DFT results

Fe-Ni-Ga compound Fe₄NiGa₂ (No. 166) by PET-OMat-S (machine-learned potential) => Hill shear modulus 64.07 GPa, polycrystalline Young's modulus (Hill) 167.8 GPa, C11 272.5 GPa, C12 103.4 GPa, C13 73.41 GPa, C33 278.9 GPa
MgHg₄Se₂Te₃ (No. 119) by SG4 (remark: doubtful: differences from other cells or methods may come from unequal k-meshes, smearings or other settings) => Hill shear modulus 12.27 GPa, polycrystalline Young's modulus (Hill) 33.63 GPa, C44 16.19 GPa
Ru3Ir2Co5 (P3m1) by PET-OMat-S (machine-learned potential) => Hill shear modulus 125.4 GPa, polycrystalline Young's modulus (Hill) 320.3 GPa, C11 442.2 GPa, C12 160.7 GPa, C13 135.8 GPa, C33 407.5 GPa
Ti-Nb-W-Ru compound TiNbWRu₃ (No. 99) by PET-MAD-S 1.6 (machine-learned potential) => Hill shear modulus 53.27 GPa, polycrystalline Young's modulus (Hill) 146.7 GPa, C11 317.7 GPa, C12 102.5 GPa, C13 163.5 GPa, C33 290.8 GPa
lanthanum copper nitride (La₂CuN₃) (No. 71) by MACE-MPA-0 (machine-learned potential) => Hill shear modulus 52.15 GPa, polycrystalline Young's modulus (Hill) 138.5 GPa, VRH Poisson's ratio 0.328, longitudinal sound speed in the polycrystalline material 5.390 km s⁻¹, transverse sound velocity vt of the polycrystalline aggregate 2.727 km s⁻¹, Debye temperature from elastic constants 368.0 K
Hg₂STe (No. 26) by r2SCAN => Hill shear modulus 12.11 GPa, polycrystalline Young's modulus (Hill) 33.39 GPa, VRH Poisson's ratio 0.379, longitudinal sound speed in the polycrystalline material 2.857 km s⁻¹, transverse sound velocity vt of the polycrystalline aggregate 1.262 km s⁻¹, Debye temperature from elastic constants 135.6 K
Lu4AuCu2Ga (R-3m), on the lattice of Sc4AuCu2Ga by MACE-MPA-0 (machine-learned potential) => Hill shear modulus 54.20 GPa, polycrystalline Young's modulus (Hill) 143.0 GPa, C11 215.6 GPa, C12 93.47 GPa, C13 85.48 GPa, C33 228.4 GPa
AlGa₄Sb₃As₂ (No. 160) by PET-OMat-S (machine-learned potential) => Hill shear modulus 30.45 GPa, polycrystalline Young's modulus (Hill) 75.76 GPa, C11 93.75 GPa, C12 29.13 GPa, C13 23.54 GPa, C33 104.0 GPa
tin cadmium sulfide (SnCd₃S₄) (No. 6) by PET-OMat-S (machine-learned potential) => Hill shear modulus 7.07 GPa, polycrystalline Young's modulus (Hill) 19.85 GPa, VRH Poisson's ratio 0.403, longitudinal sound speed in the polycrystalline material 3.140 km s⁻¹, transverse sound velocity vt of the polycrystalline aggregate 1.266 km s⁻¹, Debye temperature from elastic constants 141.4 K
Al2GeTe (I-42d), at 4 GPa by r2SCAN => Hill shear modulus 34.11 GPa, polycrystalline Young's modulus (Hill) 88.51 GPa, C11 101.9 GPa, C12 58.26 GPa, C13 57.25 GPa
hafnium titanium carbide (Hf₄TiC₅) (No. 166) by PET-OMat-S (machine-learned potential) => Hill shear modulus 167.6 GPa, polycrystalline Young's modulus (Hill) 405.1 GPa, C11 453.2 GPa, C12 119.9 GPa, C13 125.7 GPa, C33 439.6 GPa
Mo3Pd2 (I4/mmm) by PET-OMAD-S (machine-learned potential) => Hill shear modulus 36.34 GPa, polycrystalline Young's modulus (Hill) 103.9 GPa, C11 443.7 GPa, C12 131.9 GPa, C13 177.3 GPa, C33 369.6 GPa